Relaxed structures from a DFT study of the reaction O-H* + Zr(NMe2)4 → O-Zr(NMe2)3* + HNMe2 (first ligand exchange) on Ge(100)-(2×1), with one OH and one H on each dimer, and every OH on the same side of the row

They can include metastable forms and reference structures, such as a clean host or a free molecule. Learned potentials proposed many of the starting structures, and made any amorphous part.

A slab (C8Ge56H48N4O4Zr), relaxed in r2SCAN+rVV10 with the first 32 atoms held:
121
Lattice="11.3135 0 0 0 11.3135 0 0 0 32.5" pbc="T T F"
H 3.679 0.85 6.012
H 9.329 0.845 6
H 4.81 1.982 6.005
H 10.466 1.981 6.005
H 0.845 3.673 6
H 6.507 3.678 6.011
H 1.98 4.81 6.005
H 7.639 4.811 6.005
H 3.673 6.502 6
H 9.335 6.507 6.012
H 4.809 7.637 6.005
H 10.467 7.639 6.005
H 0.85 9.335 6.012
H 6.502 9.33 6
H 1.982 10.467 6.005
H 7.637 10.466 6.005
Ge 2.828 0 6.94
Ge 8.485 0 6.94
Ge 0 2.828 6.94
Ge 5.657 2.828 6.94
Ge 2.828 5.657 6.94
Ge 8.485 5.657 6.94
Ge 0 8.485 6.94
Ge 5.657 8.485 6.94
Ge 1.414 1.414 8.354
Ge 7.071 1.414 8.354
Ge 4.243 4.243 8.354
Ge 9.899 4.243 8.354
Ge 1.414 7.071 8.354
Ge 7.071 7.071 8.354
Ge 4.243 9.899 8.354
Ge 9.899 9.899 8.354
Ge 11.294 0.025 9.759
Ge 2.807 2.846 9.761
Ge 8.506 2.818 9.76
Ge 0.019 5.626 9.757
Ge 5.638 5.681 9.763
Ge 2.859 8.469 9.758
Ge 8.46 8.502 9.759
Ge 5.665 11.291 9.763
Ge 4.228 1.408 11.104
Ge 7.076 4.254 11.099
Ge 9.885 7.049 11.081
Ge 1.432 9.914 11.083
Ge 9.905 1.427 11.244
Ge 7.054 9.886 11.245
Ge 1.418 4.239 11.251
Ge 4.253 7.08 11.255
Ge 5.669 2.816 12.442
Ge 0.032 8.45 12.393
Ge 2.813 0.007 12.505
Ge 8.478 5.664 12.498
Ge 8.47 0.004 12.66
Ge 0.003 2.834 12.72
Ge 2.843 5.656 12.693
Ge 5.655 8.485 12.745
Ge 9.982 9.812 13.869
Ge 7.005 1.475 13.991
Ge 4.344 4.178 13.975
Ge 9.832 4.313 14.028
Ge 1.347 7.138 13.983
Ge 1.467 1.364 14.075
Ge 7.132 6.994 14.084
Ge 4.164 9.979 14.051
Ge 9.087 7.976 15.197
Ge 0.477 10.721 15.205
Ge 5.144 0.545 15.275
Ge 3.384 2.334 15.258
Ge 7.99 3.301 15.271
Ge 6.204 5.063 15.308
Ge 10.826 6.172 15.271
Ge 2.285 8.993 15.27
H 4.919 7.913 16.495
H 6.406 8.882 16.532
H 5.519 0.239 16.732
H 8.344 2.869 16.7
H 11.237 5.843 16.71
H 2.557 8.629 16.738
O 10.975 10.867 16.82
O 2.938 2.807 16.932
O 8.756 8.671 16.863
O 5.65 5.284 16.977
H 9.382 9.394 17.058
C 5.598 8.484 17.151
H 3.566 3.458 17.271
H 5.993 6.127 17.415
H 5.016 9.337 17.533
H 0.239 11.185 17.523
H 7.381 10.729 17.933
H 9.695 4.592 17.978
H 8.83 0.401 18.144
N 6.112 7.652 18.226
H 7.999 4.973 18.332
H 4.197 6.804 18.561
C 9.019 5.041 18.723
C 8.106 11.076 18.677
H 0.158 6.15 18.883
N 9.372 6.411 19.009
C 5.002 7.305 19.118
Zr 8.073 8.004 19.061
N 8.742 9.959 19.341
H 7.564 0.409 19.388
H 9.075 4.403 19.621
C 10.698 6.531 19.569
H 4.569 8.198 19.591
H 10.94 7.579 19.775
H 5.342 6.633 19.906
H 10.486 10.974 19.99
C 9.635 10.394 20.386
H 10.798 5.971 20.512
H 10.04 9.538 20.931
N 7.565 7.713 21.047
H 6.627 9.597 21.085
H 9.125 11.04 21.118
H 8.391 5.823 21.404
C 6.797 8.732 21.733
C 7.791 6.579 21.912
H 5.812 8.355 22.052
H 6.846 6.107 22.225
H 7.312 9.091 22.637
H 8.317 6.87 22.835

A slab (C8Ge56H48N4O4Zr), relaxed in r2SCAN+rVV10 with the first 32 atoms held:
121
Lattice="11.3135 0 0 0 11.3135 0 0 0 32.5" pbc="T T F"
H 3.679 0.85 6.012
H 9.329 0.845 6
H 4.81 1.982 6.005
H 10.466 1.981 6.005
H 0.845 3.673 6
H 6.507 3.678 6.011
H 1.98 4.81 6.005
H 7.639 4.811 6.005
H 3.673 6.502 6
H 9.335 6.507 6.012
H 4.809 7.637 6.005
H 10.467 7.639 6.005
H 0.85 9.335 6.012
H 6.502 9.33 6
H 1.982 10.467 6.005
H 7.637 10.466 6.005
Ge 2.828 0 6.94
Ge 8.485 0 6.94
Ge 0 2.828 6.94
Ge 5.657 2.828 6.94
Ge 2.828 5.657 6.94
Ge 8.485 5.657 6.94
Ge 0 8.485 6.94
Ge 5.657 8.485 6.94
Ge 1.414 1.414 8.354
Ge 7.071 1.414 8.354
Ge 4.243 4.243 8.354
Ge 9.899 4.243 8.354
Ge 1.414 7.071 8.354
Ge 7.071 7.071 8.354
Ge 4.243 9.899 8.354
Ge 9.899 9.899 8.354
Ge 11.295 0.025 9.761
Ge 2.806 2.846 9.76
Ge 8.511 2.819 9.758
Ge 0.01 5.63 9.76
Ge 5.639 5.683 9.763
Ge 2.859 8.473 9.759
Ge 8.461 8.501 9.761
Ge 5.67 11.282 9.76
Ge 4.229 1.397 11.089
Ge 7.091 4.265 11.095
Ge 9.878 7.053 11.097
Ge 1.433 9.916 11.089
Ge 9.902 1.425 11.245
Ge 1.406 4.235 11.245
Ge 4.256 7.087 11.254
Ge 7.057 9.881 11.251
Ge 5.692 2.798 12.402
Ge 0.034 8.454 12.402
Ge 2.818 0.013 12.509
Ge 8.461 5.681 12.528
Ge 11.306 2.835 12.725
Ge 2.827 5.664 12.668
Ge 8.477 11.31 12.665
Ge 5.659 8.483 12.759
Ge 4.345 4.168 13.885
Ge 9.989 9.811 13.887
Ge 7.011 1.478 13.986
Ge 9.827 4.322 14.04
Ge 1.348 7.133 13.989
Ge 1.46 1.365 14.084
Ge 7.115 7.002 14.146
Ge 4.165 9.98 14.054
Ge 3.417 2.356 15.205
Ge 9.092 7.986 15.235
Ge 0.517 10.704 15.224
Ge 5.148 0.549 15.27
Ge 7.978 3.309 15.277
Ge 6.154 5.031 15.284
Ge 10.831 6.173 15.294
Ge 2.306 8.972 15.277
H 5.203 7.836 16.582
H 6.444 9.115 16.607
H 5.507 0.286 16.738
H 8.316 2.882 16.714
H 11.248 5.831 16.728
H 2.59 8.609 16.739
O 3.223 3.135 16.832
O 5.532 5.233 16.948
O 8.805 8.753 16.867
O 11.309 10.816 16.952
H 10.714 0.242 17.127
H 4.776 4.637 17.077
H 9.511 9.392 17.086
C 5.665 8.63 17.201
H 4.872 9.376 17.382
H 2.972 2.516 17.525
H 7.586 11.008 17.798
H 9.47 4.769 17.946
H 9.044 0.68 17.992
H 7.807 5.262 18.337
N 6.188 8.105 18.432
C 8.319 0.036 18.535
C 8.833 5.237 18.718
H 4.607 6.728 18.677
H 0.053 6.167 18.888
N 9.288 6.563 19.055
Zr 8.139 8.286 19.143
H 7.802 0.716 19.233
C 5.113 7.535 19.225
N 8.943 10.241 19.207
H 4.352 8.295 19.47
H 8.855 4.555 19.586
C 10.623 6.564 19.6
H 10.772 11.192 19.695
H 10.94 7.581 19.858
H 5.497 7.128 20.16
C 9.914 10.692 20.176
H 10.698 5.953 20.514
H 10.304 9.851 20.754
H 9.478 0.097 20.889
N 7.764 8.126 21.173
H 7.007 10.087 21.187
H 8.411 6.17 21.536
C 7.122 9.23 21.857
C 7.928 6.997 22.057
H 6.12 8.955 22.225
H 6.959 6.636 22.441
H 7.704 9.564 22.73
H 8.538 7.252 22.939

A slab (C8Ge56H48N4O4Zr), relaxed in r2SCAN+rVV10 with the first 32 atoms held:
121
Lattice="11.3135 0 0 0 11.3135 0 0 0 32.5" pbc="T T F"
H 3.679 0.85 6.012
H 9.329 0.845 6
H 4.81 1.982 6.005
H 10.466 1.981 6.005
H 0.845 3.673 6
H 6.507 3.678 6.011
H 1.98 4.81 6.005
H 7.639 4.811 6.005
H 3.673 6.502 6
H 9.335 6.507 6.012
H 4.809 7.637 6.005
H 10.467 7.639 6.005
H 0.85 9.335 6.012
H 6.502 9.33 6
H 1.982 10.467 6.005
H 7.637 10.466 6.005
Ge 2.828 0 6.94
Ge 8.485 0 6.94
Ge 0 2.828 6.94
Ge 5.657 2.828 6.94
Ge 2.828 5.657 6.94
Ge 8.485 5.657 6.94
Ge 0 8.485 6.94
Ge 5.657 8.485 6.94
Ge 1.414 1.414 8.354
Ge 7.071 1.414 8.354
Ge 4.243 4.243 8.354
Ge 9.899 4.243 8.354
Ge 1.414 7.071 8.354
Ge 7.071 7.071 8.354
Ge 4.243 9.899 8.354
Ge 9.899 9.899 8.354
Ge 11.292 0.025 9.76
Ge 2.803 2.85 9.76
Ge 8.51 2.812 9.759
Ge 0.012 5.636 9.764
Ge 5.638 5.679 9.761
Ge 2.852 8.468 9.758
Ge 8.465 8.502 9.762
Ge 5.676 11.287 9.758
Ge 4.238 1.407 11.082
Ge 7.084 4.253 11.091
Ge 9.892 7.068 11.105
Ge 1.423 9.91 11.086
Ge 4.245 7.074 11.248
Ge 9.902 1.421 11.252
Ge 1.402 4.237 11.251
Ge 7.07 9.892 11.25
Ge 5.677 2.81 12.423
Ge 0.019 8.484 12.443
Ge 2.828 0.007 12.471
Ge 8.483 5.657 12.497
Ge 8.487 -0.001 12.693
Ge 11.306 2.83 12.729
Ge 2.82 5.659 12.686
Ge 5.656 8.483 12.717
Ge 4.319 4.156 13.933
Ge 1.472 1.332 14.035
Ge 7.005 1.488 13.994
Ge 1.349 7.149 14.001
Ge 9.995 9.837 13.976
Ge 4.166 9.971 14.012
Ge 9.822 4.316 14.056
Ge 7.121 6.992 14.058
Ge 3.387 2.311 15.222
Ge 9.065 7.95 15.215
Ge 5.149 0.518 15.253
Ge 7.953 3.327 15.295
Ge 6.147 5.085 15.26
Ge 10.832 6.176 15.298
Ge 2.325 8.987 15.281
Ge 0.534 10.768 15.3
H 5.523 0.171 16.705
H 8.285 2.901 16.732
H 11.241 5.872 16.743
H 2.746 8.573 16.698
O 0.101 0.06 16.911
O 3.112 2.993 16.871
O 5.568 5.538 16.9
O 8.689 8.53 16.911
H 7.994 9.211 16.965
H 4.869 4.931 17.18
H 2.559 2.417 17.412
H 11.08 10.687 17.548
H 9.302 4.948 17.646
H 7.974 6.127 17.612
H 5.462 9.3 17.793
H 6.303 7.791 18.176
C 8.703 5.64 18.263
H 0.787 8.187 18.493
C 6.053 8.782 18.567
H 1.605 9.756 18.566
H 6.378 0.144 18.806
N 9.536 6.605 18.932
N 7.243 9.526 18.936
H 8.136 5.011 18.969
C 0.863 9.116 19.065
H 11.174 5.308 19.241
Zr 9.113 8.612 19.246
N 10.881 9.775 19.15
H 5.379 8.636 19.427
H 0.359 0.404 19.451
C 6.913 10.809 19.517
H 7.817 0.027 19.827
C 10.487 5.957 19.808
C 10.985 11.005 19.925
H 10.012 0.181 20.005
H 1.274 8.873 20.059
H 11.102 6.69 20.338
H 6.271 10.704 20.405
H 9.994 5.33 20.568
H 0.035 10.815 20.944
N 8.93 8.65 21.317
H 6.833 8.618 21.387
H 11.005 8.615 21.672
C 7.691 8.578 22.059
C 10.059 8.547 22.215
H 7.619 7.646 22.641
H 10.062 7.595 22.77
H 7.597 9.408 22.778
H 10.055 9.354 22.965

A slab (C8Ge56H48N4O4Zr), relaxed in r2SCAN+rVV10 with the first 32 atoms held:
121
Lattice="11.3135 0 0 0 11.3135 0 0 0 32.5" pbc="T T F"
H 3.678 0.85 6.012
H 9.329 0.845 6
H 4.81 1.982 6.005
H 10.466 1.981 6.005
H 0.845 3.673 6
H 6.507 3.678 6.011
H 1.98 4.81 6.005
H 7.639 4.81 6.005
H 3.673 6.502 6
H 9.335 6.507 6.012
H 4.809 7.638 6.005
H 10.467 7.639 6.005
H 0.85 9.335 6.012
H 6.502 9.33 6
H 1.982 10.467 6.005
H 7.637 10.466 6.005
Ge 2.828 0 6.94
Ge 8.485 0 6.94
Ge 0 2.828 6.94
Ge 5.657 2.828 6.94
Ge 2.828 5.657 6.94
Ge 8.485 5.657 6.94
Ge 0 8.485 6.94
Ge 5.657 8.485 6.94
Ge 1.414 1.414 8.354
Ge 7.071 1.414 8.354
Ge 4.243 4.243 8.354
Ge 9.899 4.243 8.354
Ge 1.414 7.071 8.354
Ge 7.071 7.071 8.354
Ge 4.243 9.899 8.354
Ge 9.899 9.899 8.354
Ge 11.289 0.019 9.759
Ge 8.495 2.807 9.76
Ge 2.811 2.854 9.758
Ge 0.022 5.649 9.763
Ge 5.632 5.676 9.762
Ge 2.844 8.454 9.758
Ge 8.467 8.507 9.761
Ge 5.687 11.294 9.757
Ge 4.264 1.429 11.081
Ge 7.06 4.237 11.098
Ge 9.906 7.087 11.104
Ge 1.4 9.882 11.083
Ge 9.887 1.408 11.244
Ge 1.427 4.259 11.245
Ge 4.233 7.061 11.255
Ge 7.074 9.896 11.251
Ge 8.498 5.644 12.439
Ge 2.863 11.283 12.393
Ge 5.65 2.836 12.498
Ge 11.306 8.502 12.506
Ge 11.309 2.843 12.659
Ge 2.828 5.658 12.744
Ge 5.656 8.471 12.692
Ge 8.479 11.31 12.721
Ge 1.502 1.332 13.87
Ge 7.001 1.483 14.028
Ge 9.838 4.309 13.988
Ge 7.134 6.967 13.971
Ge 4.176 9.967 13.984
Ge 4.319 4.181 14.084
Ge 1.334 7.15 14.051
Ge 9.949 9.847 14.079
Ge 3.339 2.227 15.198
Ge 0.592 10.838 15.207
Ge 5.143 0.487 15.272
Ge 8.013 3.325 15.269
Ge 6.25 5.11 15.307
Ge 10.769 6.168 15.272
Ge 8.978 7.925 15.256
Ge 2.32 9.03 15.27
H 2.431 4.911 16.524
H 3.399 6.398 16.47
H 5.472 0.08 16.712
H 8.45 2.971 16.697
H 11.073 5.792 16.728
H 2.686 8.757 16.737
O 0.45 0.342 16.822
O 2.647 2.563 16.863
O 8.498 8.359 16.93
O 6.03 5.671 16.973
H 1.925 1.935 17.061
C 2.83 5.725 17.134
H 7.844 7.728 17.261
H 5.181 5.337 17.412
H 1.976 6.311 17.51
H 0.137 11.078 17.527
H 0.584 3.926 17.928
H 6.724 1.657 17.961
H 10.914 2.481 18.175
N 3.662 5.222 18.213
H 6.341 3.35 18.323
H 4.5 7.144 18.538
C 6.279 2.328 18.713
C 0.243 3.215 18.689
H 5.182 11.183 18.896
N 4.913 1.969 19.01
Zr 3.317 3.264 19.058
C 4.005 6.34 19.099
N 1.367 2.592 19.354
H 10.917 3.77 19.395
C 4.802 0.647 19.579
H 6.925 2.273 19.605
H 3.11 6.77 19.57
H 3.756 0.404 19.794
H 4.679 6.008 19.888
H 0.368 0.847 20.027
C 0.941 1.708 20.411
H 5.368 0.555 20.519
H 1.802 1.318 20.96
N 3.619 3.784 21.04
H 0.293 2.222 21.138
H 1.729 4.705 21.087
H 5.518 2.973 21.385
C 2.602 4.55 21.729
C 4.763 3.572 21.895
H 2.972 5.54 22.036
H 5.231 4.522 22.199
H 2.255 4.039 22.641
H 4.483 3.05 22.824

A slab (C6Ge56H41N3O4Zr), relaxed in r2SCAN+rVV10 with the first 32 atoms held:
111
Lattice="11.3135 0 0 0 11.3135 0 0 0 32.5" pbc="T T F"
H 3.679 0.85 6.012
H 9.329 0.845 6
H 4.81 1.982 6.005
H 10.466 1.981 6.005
H 0.845 3.673 6
H 6.507 3.678 6.011
H 1.98 4.81 6.005
H 7.639 4.811 6.005
H 3.673 6.502 6
H 9.335 6.507 6.012
H 4.809 7.637 6.005
H 10.467 7.639 6.005
H 0.85 9.335 6.012
H 6.502 9.33 6
H 1.982 10.467 6.005
H 7.637 10.466 6.005
Ge 2.828 0 6.94
Ge 8.485 0 6.94
Ge 0 2.828 6.94
Ge 5.657 2.828 6.94
Ge 2.828 5.657 6.94
Ge 8.485 5.657 6.94
Ge 0 8.485 6.94
Ge 5.657 8.485 6.94
Ge 1.414 1.414 8.354
Ge 7.071 1.414 8.354
Ge 4.243 4.243 8.354
Ge 9.899 4.243 8.354
Ge 1.414 7.071 8.354
Ge 7.071 7.071 8.354
Ge 4.243 9.899 8.354
Ge 9.899 9.899 8.354
Ge 11.296 0.021 9.763
Ge 2.803 2.849 9.762
Ge 8.519 2.811 9.754
Ge 0.011 5.632 9.761
Ge 5.636 5.681 9.759
Ge 2.85 8.478 9.76
Ge 8.463 8.504 9.763
Ge 5.671 11.284 9.759
Ge 4.226 1.395 11.087
Ge 7.092 4.254 11.076
Ge 9.889 7.063 11.099
Ge 1.424 9.914 11.105
Ge 4.245 7.084 11.243
Ge 9.909 1.421 11.252
Ge 1.397 4.235 11.251
Ge 7.068 9.895 11.254
Ge 5.701 2.791 12.391
Ge 0.025 8.458 12.44
Ge 2.808 0.023 12.511
Ge 8.467 5.667 12.495
Ge 8.491 0.002 12.689
Ge 11.306 2.828 12.741
Ge 2.821 5.666 12.669
Ge 5.65 8.489 12.725
Ge 4.331 4.143 13.856
Ge 9.982 9.81 13.946
Ge 7 1.475 13.997
Ge 9.807 4.321 14.037
Ge 1.345 7.125 14.019
Ge 4.169 9.982 14.029
Ge 1.478 1.374 14.109
Ge 7.127 7.016 14.075
Ge 3.438 2.358 15.248
Ge 6.15 5.055 15.201
Ge 5.153 0.522 15.28
Ge 7.954 3.316 15.291
Ge 10.797 6.172 15.294
Ge 9.045 7.979 15.27
Ge 2.319 8.984 15.279
Ge 0.505 10.73 15.258
H 5.541 0.173 16.726
H 8.315 2.923 16.727
H 11.178 5.81 16.738
H 2.676 8.608 16.73
O 3.257 3.086 16.834
O 5.45 5.342 16.889
H 4.908 6.143 16.919
O 8.6 8.524 16.919
O 11.094 10.941 16.901
H 9.211 9.214 17.21
H 0.394 0.013 17.536
H 1.936 1.619 18.318
Zr 4.206 3.889 18.403
H 1.774 6.861 18.587
H 8.165 3.758 18.669
H 7.233 1.474 18.779
H 7.074 5.141 18.797
H 4.074 7.836 18.816
N 6.119 3.269 18.931
H 1.563 5.126 18.882
N 3.556 5.783 18.985
H 5.527 1.274 19.227
C 7.257 4.131 19.169
C 2.138 6.007 19.181
H 5.405 6.751 19.26
C 2.108 1.675 19.397
C 6.404 1.913 19.357
C 4.335 6.931 19.393
N 3.109 2.674 19.671
H 2.412 0.676 19.755
H 1.148 1.908 19.887
H 7.494 4.197 20.242
H 1.898 6.218 20.234
H 6.695 1.874 20.418
H 4.172 7.18 20.453
C 3.356 2.81 21.091
H 4.12 3.572 21.281
H 3.714 1.87 21.539
H 2.45 3.11 21.64

A slab (C6Ge56H41N3O4Zr), relaxed in r2SCAN+rVV10 with the first 32 atoms held:
111
Lattice="11.3135 0 0 0 11.3135 0 0 0 32.5" pbc="T T F"
H 3.679 0.85 6.012
H 9.329 0.845 6
H 4.81 1.982 6.005
H 10.466 1.981 6.005
H 0.845 3.673 6
H 6.507 3.678 6.011
H 1.98 4.81 6.005
H 7.639 4.811 6.005
H 3.673 6.502 6
H 9.335 6.507 6.012
H 4.809 7.637 6.005
H 10.467 7.639 6.005
H 0.85 9.335 6.012
H 6.502 9.33 6
H 1.982 10.467 6.005
H 7.637 10.466 6.005
Ge 2.828 0 6.94
Ge 8.485 0 6.94
Ge 0 2.828 6.94
Ge 5.657 2.828 6.94
Ge 2.828 5.657 6.94
Ge 8.485 5.657 6.94
Ge 0 8.485 6.94
Ge 5.657 8.485 6.94
Ge 1.414 1.414 8.354
Ge 7.071 1.414 8.354
Ge 4.243 4.243 8.354
Ge 9.899 4.243 8.354
Ge 1.414 7.071 8.354
Ge 7.071 7.071 8.354
Ge 4.243 9.899 8.354
Ge 9.899 9.899 8.354
Ge 11.296 0.021 9.763
Ge 2.803 2.849 9.762
Ge 8.519 2.81 9.754
Ge 0.01 5.633 9.761
Ge 5.636 5.681 9.759
Ge 2.85 8.478 9.76
Ge 8.463 8.504 9.763
Ge 5.672 11.283 9.759
Ge 4.226 1.395 11.086
Ge 7.092 4.254 11.076
Ge 9.888 7.063 11.101
Ge 1.423 9.913 11.105
Ge 4.245 7.084 11.243
Ge 9.908 1.421 11.252
Ge 1.397 4.235 11.251
Ge 7.068 9.894 11.254
Ge 5.701 2.791 12.39
Ge 0.025 8.459 12.442
Ge 2.809 0.022 12.509
Ge 8.466 5.666 12.496
Ge 8.491 0.002 12.69
Ge 11.306 2.828 12.739
Ge 2.821 5.666 12.669
Ge 5.65 8.488 12.726
Ge 4.331 4.143 13.855
Ge 9.981 9.809 13.949
Ge 7 1.474 13.996
Ge 9.806 4.319 14.036
Ge 1.345 7.125 14.02
Ge 4.168 9.981 14.029
Ge 1.478 1.374 14.104
Ge 7.127 7.015 14.078
Ge 3.437 2.357 15.245
Ge 6.148 5.053 15.203
Ge 5.152 0.522 15.279
Ge 7.954 3.315 15.291
Ge 10.798 6.168 15.294
Ge 9.047 7.976 15.274
Ge 2.317 8.986 15.281
Ge 0.504 10.735 15.257
H 5.54 0.173 16.724
H 8.314 2.923 16.727
H 11.178 5.806 16.738
H 2.677 8.612 16.732
O 3.254 3.083 16.83
O 5.447 5.339 16.892
H 4.927 6.153 16.926
O 8.607 8.513 16.927
O 11.094 10.962 16.897
H 9.207 9.216 17.213
H 0.393 0.045 17.528
H 2.024 1.526 18.295
Zr 4.192 3.891 18.404
H 1.786 6.871 18.577
H 8.153 3.717 18.687
H 7.196 1.451 18.8
H 7.078 5.114 18.785
H 4.097 7.827 18.795
N 6.099 3.256 18.935
H 1.557 5.144 18.904
N 3.556 5.784 19.002
H 5.486 1.269 19.238
C 7.245 4.108 19.173
C 2.14 6.025 19.188
H 5.413 6.738 19.269
C 2.15 1.617 19.378
C 6.367 1.899 19.37
C 4.344 6.932 19.391
N 3.081 2.678 19.663
H 2.496 0.646 19.771
H 1.16 1.805 19.826
H 7.473 4.186 20.247
H 1.899 6.259 20.236
H 6.651 1.863 20.433
H 4.177 7.204 20.445
C 3.267 2.859 21.088
H 3.976 3.669 21.287
H 3.661 1.951 21.57
H 2.324 3.117 21.596

A slab (C6Ge56H41N3O4Zr), relaxed in r2SCAN+rVV10 with the first 32 atoms held:
111
Lattice="11.3135 0 0 0 11.3135 0 0 0 32.5" pbc="T T F"
H 3.679 0.85 6.012
H 9.329 0.845 6
H 4.81 1.982 6.005
H 10.466 1.981 6.005
H 0.845 3.673 6
H 6.507 3.678 6.011
H 1.98 4.81 6.005
H 7.639 4.811 6.005
H 3.673 6.502 6
H 9.335 6.507 6.012
H 4.809 7.637 6.005
H 10.467 7.639 6.005
H 0.85 9.335 6.012
H 6.502 9.33 6
H 1.982 10.467 6.005
H 7.637 10.466 6.005
Ge 2.828 0 6.94
Ge 8.485 0 6.94
Ge 0 2.828 6.94
Ge 5.657 2.828 6.94
Ge 2.828 5.657 6.94
Ge 8.485 5.657 6.94
Ge 0 8.485 6.94
Ge 5.657 8.485 6.94
Ge 1.414 1.414 8.354
Ge 7.071 1.414 8.354
Ge 4.243 4.243 8.354
Ge 9.899 4.243 8.354
Ge 1.414 7.071 8.354
Ge 7.071 7.071 8.354
Ge 4.243 9.899 8.354
Ge 9.899 9.899 8.354
Ge 11.295 0.021 9.762
Ge 2.804 2.85 9.76
Ge 8.518 2.81 9.755
Ge 0.01 5.635 9.763
Ge 5.637 5.679 9.759
Ge 2.849 8.477 9.762
Ge 8.464 8.504 9.762
Ge 5.672 11.284 9.759
Ge 4.229 1.399 11.084
Ge 7.091 4.252 11.077
Ge 9.887 7.065 11.104
Ge 1.419 9.912 11.105
Ge 1.403 4.239 11.249
Ge 4.246 7.082 11.243
Ge 9.91 1.419 11.251
Ge 7.068 9.892 11.252
Ge 5.701 2.791 12.396
Ge 0.022 8.46 12.45
Ge 2.809 0.025 12.5
Ge 8.466 5.663 12.497
Ge -0.001 2.83 12.73
Ge 2.825 5.666 12.676
Ge 5.652 8.484 12.723
Ge 8.491 11.311 12.688
Ge 4.329 4.137 13.869
Ge 7.008 1.472 13.996
Ge 9.817 4.318 14.028
Ge 1.351 7.129 14.025
Ge 9.975 9.81 13.96
Ge 4.167 9.981 14.014
Ge 1.477 1.373 14.095
Ge 7.119 7.005 14.08
Ge 3.434 2.343 15.246
Ge 6.144 5.04 15.212
Ge 5.154 0.514 15.264
Ge 7.969 3.316 15.28
Ge 10.804 6.166 15.292
Ge 9.041 7.963 15.27
Ge 2.317 9.001 15.272
Ge 0.507 10.738 15.252
H 5.532 0.152 16.708
H 8.331 2.942 16.722
H 11.178 5.802 16.738
H 2.669 8.675 16.731
O 3.261 3.047 16.846
O 5.374 5.257 16.87
O 8.569 8.46 16.93
O 11.137 10.964 16.909
H 9.175 9.138 17.258
H 5.815 5.919 17.416
H 3.096 6.4 17.539
H 0.474 11.309 17.532
H 1.764 1.831 18.4
H 7.511 1.585 18.456
Zr 4.245 3.671 18.473
C 3.143 6.6 18.613
H 8.07 4.105 18.693
H 3.685 7.551 18.747
H 5.874 1.088 18.927
N 6.19 3.159 18.998
H 2.114 6.767 18.968
C 6.673 1.802 19.138
N 3.79 5.51 19.305
H 2.272 0.466 19.433
C 2.118 1.559 19.398
C 7.203 4.12 19.374
H 6.798 5.136 19.378
N 3.339 2.272 19.707
H 1.315 1.788 20.116
H 7.034 1.608 20.16
H 7.592 3.92 20.385
C 3.814 5.709 20.738
C 3.81 1.93 21.033
H 4.358 6.627 21.008
H 3.973 0.846 21.136
H 4.758 2.429 21.245
H 4.314 4.874 21.236
H 2.802 5.791 21.163
H 3.089 2.222 21.812

A slab (C6Ge56H41N3O4Zr), relaxed in r2SCAN+rVV10 with the first 32 atoms held:
111
Lattice="11.3135 0 0 0 11.3135 0 0 0 32.5" pbc="T T F"
H 3.678 0.85 6.012
H 9.329 0.845 6
H 4.81 1.982 6.005
H 10.466 1.981 6.005
H 0.845 3.673 6
H 6.507 3.678 6.011
H 1.98 4.81 6.005
H 7.639 4.81 6.005
H 3.673 6.502 6
H 9.335 6.507 6.012
H 4.809 7.638 6.005
H 10.467 7.639 6.005
H 0.85 9.335 6.012
H 6.502 9.33 6
H 1.982 10.467 6.005
H 7.637 10.466 6.005
Ge 2.828 0 6.94
Ge 8.485 0 6.94
Ge 0 2.828 6.94
Ge 5.657 2.828 6.94
Ge 2.828 5.657 6.94
Ge 8.485 5.657 6.94
Ge 0 8.485 6.94
Ge 5.657 8.485 6.94
Ge 1.414 1.414 8.354
Ge 7.071 1.414 8.354
Ge 4.243 4.243 8.354
Ge 9.899 4.243 8.354
Ge 1.414 7.071 8.354
Ge 7.071 7.071 8.354
Ge 4.243 9.899 8.354
Ge 9.899 9.899 8.354
Ge 11.294 0.022 9.761
Ge 2.805 2.85 9.758
Ge 8.508 2.806 9.76
Ge 0.019 5.639 9.76
Ge 5.638 5.678 9.76
Ge 2.844 8.469 9.764
Ge 8.465 8.503 9.761
Ge 5.678 11.292 9.757
Ge 4.242 1.414 11.083
Ge 7.076 4.243 11.088
Ge 9.9 7.072 11.097
Ge 1.412 9.909 11.102
Ge 1.408 4.241 11.248
Ge 4.239 7.068 11.246
Ge 7.071 9.896 11.246
Ge 9.904 1.414 11.254
Ge 5.659 2.826 12.444
Ge 2.842 0.005 12.467
Ge 8.502 5.638 12.464
Ge 11.308 8.493 12.467
Ge 0.005 2.828 12.715
Ge 2.823 5.652 12.7
Ge 5.654 8.481 12.698
Ge 8.486 11.309 12.701
Ge 1.505 1.355 14.017
Ge 6.996 1.483 13.986
Ge 4.307 4.156 13.994
Ge 9.834 4.306 14.038
Ge 7.142 6.989 13.986
Ge 1.34 7.143 14
Ge 9.96 9.832 14.029
Ge 4.177 9.966 14.013
Ge 6.189 5.116 15.231
Ge 0.553 10.78 15.244
Ge 5.164 0.502 15.266
Ge 3.396 2.294 15.292
Ge 7.954 3.326 15.266
Ge 10.803 6.185 15.274
Ge 9.006 7.94 15.254
Ge 2.317 8.991 15.263
H 5.586 0.125 16.695
H 8.27 2.925 16.717
H 11.2 5.878 16.724
H 2.67 8.62 16.715
O 3.082 2.923 16.935
O 5.791 5.678 16.898
O 8.537 8.41 16.928
O 0.174 11.256 16.906
H 5.125 5.105 17.295
H 7.838 7.828 17.252
H 0.369 3.187 17.412
H 2.747 2.244 17.578
H 10.076 3.892 17.653
C 10.962 3.508 18.177
H 2.939 10.697 18.253
H 4.249 0.522 18.572
Zr 0.313 0.68 18.714
H 0.111 4.355 18.707
H 10.084 9.192 18.853
C 3.288 0.15 18.954
N 2.313 1.225 19.076
N 10.631 2.426 19.081
H 8.718 3.146 19.611
H 3.716 2.686 19.69
C 10.351 9.344 19.9
H 3.487 10.971 19.918
C 2.765 2.24 20.014
C 9.659 2.818 20.075
H 2.027 3.04 20.088
N 11.02 10.615 20.083
H 10.986 8.505 20.221
H 9.425 9.296 20.491
H 9.434 1.981 20.739
H 10.026 3.655 20.688
H 2.926 1.824 21.02
C 0.065 10.877 21.461
H 0.572 0.533 21.555
H 0.743 10.112 21.864
H 10.492 10.91 22.111
